Simulation summary

compound & symmetry & functional & net magnetic moment μ [μB per atom] \\
\hline
Ca$_2$SbI & R$\bar{3}$m & r2SCAN+rVV10 & 0.00 \\
PdSrAs & P6$_3$/mmc & r²SCAN & 0.00 \\